First-principles data

crystal, space group, method, remark, top zone-centre optical mode [1/cm]
Ti₆ZnTe₂, P-62m, PBEsol, without LO-TO splitting, 311
YFe₄Sn₆, I-42m, MACE-MPA-0 (machine-learned potential), without LO-TO splitting, 229